At the PET-OMAD-S (machine-learned potential) level, Ge3P4 (space group P-43m) (remark: without LO-TO splitting) shows a top optical phonon of 354 cm⁻¹.
At the LDA level, ZrCu2Pb2 (space group I4/mmm) (constrained to the ZrCu2Ge2 lattice) shows a density of states within about 0.2 eV of the Fermi level of 0.332 states/eV per atom.
According to PBEsol, LaIrCo2 (space group R-3m) (constrained to the LaFeCo2 lattice) has a net moment of 0.42 μB per atom.
According to PBEsol, CsRbCd2P2 (space group P4mm) has a lowest optical phonon at the zone centre (negative if imaginary) of 61.72 cm⁻¹.
At the evGW@r2SCAN level, Ag2ZnSnS4 (space group I-42m) (+1% biaxial strain in the (001) plane) shows a theoretical band gap of 1.39 eV.
At the BEEF-vdW level, Y3NiAl4 (space group Im-3m) shows a bulk modulus of 68 GPa.
At the r²SCAN level, Tl2HgSiSe4 (space group I-42m) shows a lowest optical phonon at the zone centre (negative if imaginary) of 20.80 cm⁻¹.
At the PET-OMat-S (machine-learned potential) level, Ni7Ge (space group Fm-3m) (under biaxial strain of +3.6% in the (001) plane) shows a volume of 11.3 Å³ per atom.
According to PET-OMAD-S (machine-learned potential), Mn (space group R-3m) has a lowest optical phonon at the zone centre (negative if imaginary) of 127.1 cm⁻¹.
According to PBEsol, Mg2CdZnSe4 (space group R3m) (constrained to the Mg2CdZnS4 lattice) has a theoretical band gap of 1.57 eV.
According to HSE06, wurtzite BN (uniaxial strain ∥ [11-20]: -1.5%) has a theoretical band gap of 6.53 eV. Experiment gives unstrained BN (h-BN, P63/mmc) a band gap of 5.9 eV (approximate).
According to PET-OMat-S (machine-learned potential), Mg2AgInSe4 (space group I-42m) (under biaxial strain of -0.75% in the (100) plane) has a volume of 27.8 Å³ per atom.